Calculated properties

With r2SCAN-D4/SMD//B3LYP-D4, we obtain for the aqueous cleavage of the Ge-N bond of GeF3-NH2 (a cluster model of the oxidised surface of a nitride of Ge) by water (3 further explicit waters, in pure water, associative path) (remark: this method missed its lab check; the change with temperature is unreliable) a decadic logarithm of the Eyring–Polanyi rate per bond in s⁻¹ at 80 °C in neat water of 1.5 and a decadic logarithm of the Eyring–Polanyi rate per bond in s⁻¹ at 160 °C in neat water of 3.6.
Calculations on the aqueous cleavage of the Si-O bond of Si(OSiH3)2(O⁻)-OSiH3 (a cluster model of SiO2 in an alkali) by HF with H3O⁺ (3 further explicit waters, etchant at 1 mol/L, its parts already together, associative path) with r2SCAN-D4/SMD//B3LYP-D4 (remark: this method missed its lab check; the change with temperature is unreliable) yield a decadic logarithm of the Eyring–Polanyi rate per bond in s⁻¹ at 80 °C with the pre-formed etchant complex at 1 mol dm⁻³ of 6.9.
Calculations on the aqueous cleavage of the Si-N bond of Si(CH2SiH3)(OH)2-NHSiH3 (a cluster model of SiCN) by HF with H3PO4 (3 further explicit waters, etchant at 1 mol/L, its parts already together, associative path) with LC-ωPBE-D3(BJ)/SMD//B3LYP-D4 (remark: this method missed its lab check; the change with temperature is unreliable; ωB97M-V's Si-N barriers are far below those from measured etch rates) yield a decadic logarithm of the Eyring–Polanyi rate per bond in s⁻¹ at 80 °C with the pre-formed etchant complex at 1 mol dm⁻³ of 4.1 and a decadic logarithm of the Eyring–Polanyi rate per bond in s⁻¹ at 160 °C with the pre-formed etchant complex at 1 mol dm⁻³ of 3.7.
With PBE0-D3(BJ)/SMD//B3LYP-D4, we obtain for the aqueous cleavage of the Ge-Ge bond of GeH(GeH3)(OH)-GeH3 (a cluster model of germanium) by OH⁻ with N(CH3)4⁺ (3 further explicit waters, etchant at 1 mol/L, its parts already together, associative path) (remark: this method missed its lab check; the change with temperature is unreliable; ωB97M-V's barriers for Ge and SiGe are far above those from measured etch rates) a decadic logarithm of the Eyring–Polanyi rate per bond in s⁻¹ at 80 °C with the pre-formed etchant complex at 1 mol dm⁻³ of 1.6.
Calculations on Hf–O bond cleavage in HfF$_{3}$-OHf(OH)$_{3}$ (a cluster model of HfO$_{2}$) by HCl in aqueous solution (3 further explicit waters, etchant at 1 mol/L, its parts already together, a path on which the metal first binds the new group) with ωB97M-V/C-PCM//B3LYP-D4 (remark: this method missed its lab check; the change with temperature is unreliable; the metal has fewer neighbors than in many solids, so may react far more easily than its film; the metal may hold too few waters; ωB97M-V's barriers on metals are below measured ones; forms with a further bridge, which can be much lower, were left out) yield a decadic logarithm of the Eyring–Polanyi rate per bond in s⁻¹ at 80 °C with the pre-formed etchant complex at 1 mol dm⁻³ of 2.1.
Calculations on the oxidative reaction between the HO$_{2}$⁻ ion and the Si–H bond of SiH(SiH$_{3}$)$_{2}$–H (a molecular model of silicon) in aqueous medium (6 further explicit waters, etchant at 1 mol/L, multistep oxidation) with LC-ωPBE-D3(BJ)/SMD//B3LYP-D4 (remark: this method missed its lab check; the change with temperature is unreliable) yield a base-10 logarithm of the per-bond Eyring rate in s⁻¹ at 80 °C and an etchant concentration of 1 mol L⁻¹ of -5.1.
With ωB97M-V/C-PCM//B3LYP-D4, we obtain for the aqueous cleavage of the Ti-O bond of Ti(OSiH$_{3}$)$_{2}$(OH)-OSiH$_{3}$ (a cluster model of a silicate of Ti) by water (3 further explicit waters, in pure water, hydrolysis) (remark: this method missed its lab check; the change with temperature is unreliable; the metal has fewer neighbors than in many solids, so may react far more easily than its film; the metal may hold too few waters; ωB97M-V's barriers on metals are below measured ones; forms with a further bridge, which can be much lower, were left out) a decadic logarithm of the Eyring–Polanyi rate per bond in s⁻¹ at 80 °C in neat water of 4.0 and a decadic logarithm of the Eyring–Polanyi rate per bond in s⁻¹ at 160 °C in neat water of 3.8.
With ωB97M-V/C-PCM//B3LYP-D4, we obtain for the aqueous oxidation of the Ge-Si bond of GeH(SiH3)(OH)-SiH3 (a cluster model of SiGe) by H2O2 with NH3 (3 further explicit waters, etchant at 1 mol/L, its parts already together, multistep oxidation) (remark: this method missed its lab check; the change with temperature is unreliable; ωB97M-V's barriers for Ge and SiGe are far above those from measured etch rates) a decadic logarithm of the Eyring–Polanyi rate per bond in s⁻¹ at 80 °C with the pre-formed etchant complex at 1 mol dm⁻³ of 2.0.
Calculations on the Br$_{2}$-induced oxidation in water of the Si–Ge linkage in a SiH$_{2}$(GeH$_{3}$)–GeH$_{3}$ cluster representing SiGe (3 further explicit waters, etchant at 1 mol/L, one-step oxidation) with r2SCAN-D4/SMD//B3LYP-D4 (remark: this method missed its lab check; the change with temperature is unreliable; ωB97M-V's barriers for Ge and SiGe are far above those from measured etch rates) yield a base-10 logarithm of the per-bond Eyring rate in s⁻¹ at 80 °C and an etchant concentration of 1 mol L⁻¹ of 1.8.
With r2SCAN-D4/SMD//B3LYP-D4, we obtain for the aqueous cleavage of the Sn-O bond of Sn(OH)3-OGa(OH)2(H2O) (a cluster model of an oxide of In, Ga, Zn or Sn, such as IGZO or ITO) by HF with H3O⁺ (3 further explicit waters, etchant at 1 mol/L, its parts already together, a path on which the metal first binds the new group) (remark: this method missed its lab check; the change with temperature is unreliable; the metal has fewer neighbors than in many solids, so may react far more easily than its film; the metal may hold too few waters; ωB97M-V's barriers on metals are below measured ones; forms with a further bridge, which can be much lower, were left out) a decadic logarithm of the Eyring–Polanyi rate per bond in s⁻¹ at 80 °C with the pre-formed etchant complex at 1 mol dm⁻³ of 4.1.
Calculations on the aqueous cleavage of the Si-Ge bond of Si(GeH3)3-GeH3 (a cluster model of SiGe) by OH⁻ with N(CH3)4⁺ (3 further explicit waters, etchant at 1 mol/L, its parts already together, associative path) with ωB97M-V/C-PCM//B3LYP-D4 (remark: this method missed its lab check; the change with temperature is unreliable; ωB97M-V's barriers for Ge and SiGe are far above those from measured etch rates) yield a decadic logarithm of the Eyring–Polanyi rate per bond in s⁻¹ at 80 °C with the pre-formed etchant complex at 1 mol dm⁻³ of 4.8.
With LC-ωPBE-D3(BJ)/SMD//B3LYP-D4, we obtain for the aqueous cleavage of the Sn-O bond of SnF3-OSn(OH)3 (a cluster model of SnO2) by water (3 further explicit waters, in pure water, hydrolysis) (remark: this method missed its lab check; the change with temperature is unreliable; the metal has fewer neighbors than in many solids, so may react far more easily than its film; the metal may hold too few waters; ωB97M-V's barriers on metals are below measured ones; forms with a further bridge, which can be much lower, were left out) a decadic logarithm of the Eyring–Polanyi rate per bond in s⁻¹ at 80 °C in neat water of 2.7 and a decadic logarithm of the Eyring–Polanyi rate per bond in s⁻¹ at 160 °C in neat water of 4.6.
With ωB97M-V/C-PCM//B3LYP-D4, we obtain for F⁻ attack in aqueous solution that breaks the Si–Si bond of SiF$_{2}$-Si on a (100)-type edge of a ten-atom silicon cage passivated with hydrogen (3 further explicit waters, etchant at 1 mol/L, associative path) (remark: this method missed its lab check; the change with temperature is unreliable) a base-10 logarithm of the per-bond Eyring rate in s⁻¹ at 80 °C and an etchant concentration of 1 mol L⁻¹ of 6.1.
With DLPNO-CCSD(T)/CBS//B3LYP-D4 plus ωB97M-V/SMD solvation, we obtain for the reaction of the OH⁻ anion with In(OH)$_{2}$(H$_{2}$O)–AsH$_{2}$ (model compound for InAs) that cleaves the In–As linkage in water (1 further explicit water, etchant at 1 mol/L, hydrolysis) (remark: this method missed its lab check; the change with temperature is unreliable; the metal has fewer neighbors than in many solids, so may react far more easily than its film; the metal may hold too few waters; with so few waters the barrier may be far off; ωB97M-V's barriers on metals are below measured ones) a base-10 logarithm of the per-bond Eyring rate in s⁻¹ at 80 °C and an etchant concentration of 1 mol L⁻¹ of -2.9.
With r2SCAN-D4/SMD//B3LYP-D4, we obtain for Al–O bond cleavage by HBr in the aluminum silicate cluster model Al(OH)$_{2}$(H$_{2}$O)-OSi(OH)$_{3}$ in aqueous solution (3 further explicit waters, etchant at 1 mol/L, its parts already together, a path on which the metal first binds the new group) (remark: this method missed its lab check; the change with temperature is unreliable; the metal has fewer neighbors than in many solids, so may react far more easily than its film; the metal may hold too few waters; ωB97M-V's barriers on metals are below measured ones; forms with a further bridge, which can be much lower, were left out) a decadic logarithm of the Eyring–Polanyi rate per bond in s⁻¹ at 80 °C with the pre-formed etchant complex at 1 mol dm⁻³ of 3.5.
With r2SCAN-D4/SMD//B3LYP-D4, we obtain for the aqueous reaction of water with the MoO$_{3}$ model cluster MoO$_{2}$(OH)-OMoO$_{2}$OH that breaks the Mo–O bond (1 further explicit water, in pure water, hydrolysis) (remark: this method missed its lab check; the change with temperature is unreliable; the metal has fewer neighbors than in many solids, so may react far more easily than its film; the metal may hold too few waters; ωB97M-V's barriers on metals are below measured ones; forms with a further bridge, which can be much lower, were left out) a decadic logarithm of the Eyring–Polanyi rate per bond in s⁻¹ at 80 °C in neat water of 8.8 and a decadic logarithm of the Eyring–Polanyi rate per bond in s⁻¹ at 160 °C in neat water of 8.0.
With LC-ωPBE-D3(BJ)/SMD//B3LYP-D4, we obtain for the aqueous oxidation of the Si-As bond of SiH2(OH)-AsH2 (a cluster model of arsenic-doped silicon) by H2O2 with HCl (3 further explicit waters, etchant at 1 mol/L, its parts already together, multistep oxidation) (remark: this method missed its lab check; the change with temperature is unreliable) a decadic logarithm of the Eyring–Polanyi rate per bond in s⁻¹ at 80 °C with the pre-formed etchant complex at 1 mol dm⁻³ of -3.6.
Calculations on the aqueous cleavage of the Zr-N bond of ZrF3-NH2 (a cluster model of the oxidised surface of a nitride of Zr) by HF2⁻ (3 further explicit waters, etchant at 1 mol/L, a path on which the metal first binds the new group) with r2SCAN-D4/SMD//B3LYP-D4 (remark: this method missed its lab check; the change with temperature is unreliable; the metal has fewer neighbors than in many solids, so may react far more easily than its film; the metal may hold too few waters; ωB97M-V's barriers on metals are below measured ones) yield a base-10 logarithm of the per-bond Eyring rate in s⁻¹ at 80 °C and an etchant concentration of 1 mol L⁻¹ of 6.8.
Calculations on the aqueous cleavage of the Si-O bond of Si(C(CH3)3)(OH)2-OSiH3 (a cluster model of a low-k film or a silane's monolayer) by acid hydrolysis with H3O⁺ (3 further explicit waters, etchant at 1 mol/L, associative path) with PBE0-D3(BJ)/SMD//B3LYP-D4 (remark: this method missed its lab check; the change with temperature is unreliable; probably too high, as the hydronium must stay beside the bond) yield a base-10 logarithm of the per-bond Eyring rate in s⁻¹ at 80 °C and an etchant concentration of 1 mol L⁻¹ of -4.5 and a base-10 logarithm of the per-bond Eyring rate in s⁻¹ at 160 °C and an etchant concentration of 1 mol L⁻¹ of -3.2.
With PBE0-D3(BJ)/SMD//B3LYP-D4, we obtain for the aqueous cleavage of the Si-H bond of Si-H at a corner of a ten-atom cage cut from silicon and capped with H, as on a (111) face (a cluster model of silicon) by HF2⁻ with NH4⁺ (3 further explicit waters, etchant at 1 mol/L, its parts already together, direct path with no adduct) (remark: this method missed its lab check; the change with temperature is unreliable) a decadic logarithm of the Eyring–Polanyi rate per bond in s⁻¹ at 80 °C with the pre-formed etchant complex at 1 mol dm⁻³ of -6.3.
Calculations on Al–N bond cleavage in AlCl₂(H₂O)-NH₂ (a cluster model of AlN) by OH⁻ in aqueous solution (explicit solvation by 3 extra waters, 1 molar etchant, hydrolytic mechanism) with LC-ωPBE-D3(BJ)/SMD//B3LYP-D4 (remark: this method missed its lab check; the change with temperature is unreliable; the metal has fewer neighbors than in many solids, so may react far more easily than its film; the metal may hold too few waters; ωB97M-V's barriers on metals are below measured ones) yield a base-10 logarithm of the per-bond Eyring rate in s⁻¹ at 80 °C and an etchant concentration of 1 mol L⁻¹ of 8.1.
Calculations on the reaction of H$_{3}$PO$_{4}$(aq) with the low-k SiOCH model cluster Si(CH$_{3}$)(OH)$_{2}$-OSiH$_{3}$ that cleaves the Si–O bond (6 further explicit waters, etchant at 1 mol/L, associative path) with PBE0-D3(BJ)/SMD//B3LYP-D4 (remark: this method missed its lab check; the change with temperature is unreliable) yield a base-10 logarithm of the per-bond Eyring rate in s⁻¹ at 80 °C and an etchant concentration of 1 mol L⁻¹ of 0.7 and a base-10 logarithm of the per-bond Eyring rate in s⁻¹ at 160 °C and an etchant concentration of 1 mol L⁻¹ of 1.1.
With LC-ωPBE-D3(BJ)/SMD//B3LYP-D4, we obtain for the aqueous cleavage of the Ge-Si bond of Ge(SiH3)3-SiH3 (a cluster model of SiGe) by acid hydrolysis with H3O⁺ (3 further explicit waters, etchant at 1 mol/L, dissociative path) (remark: this method missed its lab check; the change with temperature is unreliable; ωB97M-V's barriers for Ge and SiGe are far above those from measured etch rates) a base-10 logarithm of the per-bond Eyring rate in s⁻¹ at 80 °C and an etchant concentration of 1 mol L⁻¹ of -20.6 and a base-10 logarithm of the per-bond Eyring rate in s⁻¹ at 160 °C and an etchant concentration of 1 mol L⁻¹ of -15.9.
Calculations on HF$_{2}$⁻ attack in aqueous solution that breaks the Si–Si bond of SiH$_{2}$-Si on a (100)-type edge of a ten-atom silicon cage passivated with hydrogen (3 further explicit waters, etchant at 1 mol/L, associative path) with ωB97M-V/SMD//B3LYP-D4 (remark: this method missed its lab check; the change with temperature is unreliable; rough, as its top isn't a saddle; B3LYP-D4 and ωB97M-V disagree, so the saddle may be misplaced) yield a base-10 logarithm of the per-bond Eyring rate in s⁻¹ at 80 °C and an etchant concentration of 1 mol L⁻¹ of -1.7.
With r2SCAN-D4/SMD//B3LYP-D4, we obtain for the aqueous cleavage of the Ga-As bond of Ga(OH)2(H2O)-AsH2 (a cluster model of GaAs) by OH⁻ (no further explicit waters, etchant at 1 mol/L, hydrolysis) (remark: this method missed its lab check; the change with temperature is unreliable; the metal has fewer neighbors than in many solids, so may react far more easily than its film; the metal may hold too few waters; with so few waters the barrier may be far off; ωB97M-V's barriers on metals are below measured ones) a base-10 logarithm of the per-bond Eyring rate in s⁻¹ at 80 °C and an etchant concentration of 1 mol L⁻¹ of -1.3.
With LC-ωPBE-D3(BJ)/SMD//B3LYP-D4, we obtain for the H$_{3}$PO$_{4}$-facilitated rupture of the Si–N linkage Si(NH$_{2}$)$_{2}$-NH by H2O in a cyclic Si(NH$_{2}$)$_{2}$NH(SiH$_{2}$NH) cluster model of silicon nitride under aqueous conditions (3 further explicit waters, etchant at 1 mol/L, associative path) (remark: this method missed its lab check; the change with temperature is unreliable; ωB97M-V's Si-N barriers are far below those from measured etch rates) a base-10 logarithm of the per-bond Eyring rate in s⁻¹ at 80 °C and an etchant concentration of 1 mol L⁻¹ of 10.9 and a base-10 logarithm of the per-bond Eyring rate in s⁻¹ at 160 °C and an etchant concentration of 1 mol L⁻¹ of 9.3.
With PBE0-D3(BJ)/SMD//B3LYP-D4, we obtain for acidic Si–O hydrolysis (cluster: Si(OH)$_{3}$-OSiH$_{3}$, model for: SiO$_{2}$, etchant: aq. H$_{3}$O⁺) (4 further explicit waters, etchant at 1 mol/L, associative path) (remark: this method missed its lab check; the change with temperature is unreliable; probably too high, as the hydronium must stay beside the bond) a base-10 logarithm of the per-bond Eyring rate in s⁻¹ at 80 °C and an etchant concentration of 1 mol L⁻¹ of -0.9 and a base-10 logarithm of the per-bond Eyring rate in s⁻¹ at 160 °C and an etchant concentration of 1 mol L⁻¹ of -0.4.
With LC-ωPBE-D3(BJ)/SMD//B3LYP-D4, we obtain for the H$_{2}$O$_{2}$-induced oxidation in water of the Ge–Si linkage in a GeH$_{2}$(SiH$_{3}$)–SiH$_{3}$ cluster representing SiGe (4 further explicit waters, etchant at 1 mol/L, multistep oxidation) (remark: this method missed its lab check; the change with temperature is unreliable; ωB97M-V's barriers for Ge and SiGe are far above those from measured etch rates) a base-10 logarithm of the per-bond Eyring rate in s⁻¹ at 80 °C and an etchant concentration of 1 mol L⁻¹ of -8.5.
Calculations on the aqueous reaction of water with the HfO$_{2}$ model cluster Hf(OH)$_{3}$-OHf(OH)$_{3}$ that breaks the Hf–O bond (no further explicit waters, etchant at 1 mol/L, hydrolysis) with r2SCAN-D4/SMD//B3LYP-D4 (remark: this method missed its lab check; the change with temperature is unreliable; the metal has fewer neighbors than in many solids, so may react far more easily than its film; the metal may hold too few waters; ωB97M-V's barriers on metals are below measured ones; forms with a further bridge, which can be much lower, were left out) yield a decadic logarithm of the Eyring–Polanyi rate per bond in s⁻¹ at 80 °C in neat water of 5.4 and a decadic logarithm of the Eyring–Polanyi rate per bond in s⁻¹ at 160 °C in neat water of 6.8.
Calculations on F⁻-mediated splitting of Si(OH)$_{2}$F-OSi(OH)$_{3}$ (SiO$_{2}$ model cluster) at its Si–O bond under aqueous conditions (2 further explicit waters, etchant at 1 mol/L, associative path) with DLPNO-CCSD(T)/CBS//B3LYP-D4 plus ωB97M-V/SMD solvation (remark: this method missed its lab check; the change with temperature is unreliable) yield a base-10 logarithm of the per-bond Eyring rate in s⁻¹ at 80 °C and an etchant concentration of 1 mol L⁻¹ of 3.8.
Calculations on the aqueous cleavage of the Ti-N bond of Ti(OH)3-NHTi(OH)3 (a cluster model of the oxidised surface of a nitride of Ti) by two HF (3 further explicit waters, etchant at 1 mol/L, its parts already together, a path on which the metal first binds the new group) with ωB97M-V/C-PCM//B3LYP-D4 (remark: this method missed its lab check; the change with temperature is unreliable; the metal has fewer neighbors than in many solids, so may react far more easily than its film; the metal may hold too few waters; ωB97M-V's barriers on metals are below measured ones; forms with a further bridge, which can be much lower, were left out) yield a decadic logarithm of the Eyring–Polanyi rate per bond in s⁻¹ at 80 °C with the pre-formed etchant complex at 1 mol dm⁻³ of 8.9.
Calculations on the solution-phase oxidation by ClO⁻ of the Ge–Si linkage in Ge(OH)$_{3}$–SiH$_{3}$ (a cluster mimicking SiGe, with water as solvent) (3 further explicit waters, etchant at 1 mol/L, multistep oxidation) with ωB97M-V/C-PCM//B3LYP-D4 (remark: this method missed its lab check; the change with temperature is unreliable; only the oxidant's O transfer was searched, and its Cl transfer may be much faster; ωB97M-V's barriers for Ge and SiGe are far above those from measured etch rates) yield a base-10 logarithm of the per-bond Eyring rate in s⁻¹ at 80 °C and an etchant concentration of 1 mol L⁻¹ of 7.9.